The reaction Cl* + Hf(NMe2)4 → NMe2* + HfCl(NMe2)3 (Hf(NMe2)4 = tetrakis(dimethylamido)hafnium) on chlorinated monoclinic HfO2(-111), with 2.3 terminal Cl and 6.9 bridging Cl per nm² (1.31 nm² cell, gas at 10 Pa) was studied in transition-state theory on HSE06-D3(BJ)//r2SCAN+rVV10 (remark: r2SCAN+rVV10 missed its lab check on sticking probabilities; a lower path may exist; includes the strain of a crowded layer), where its log10(net TOF / s⁻¹) at 150 °C, without competing reactions equals -14.9, its log10(net TOF / s⁻¹) at 250 °C, without competing reactions equals -13.2, its log10(net TOF / s⁻¹) at 350 °C, without competing reactions equals -12.0 and its log10(net TOF / s⁻¹) at 450 °C, without competing reactions equals -11.1.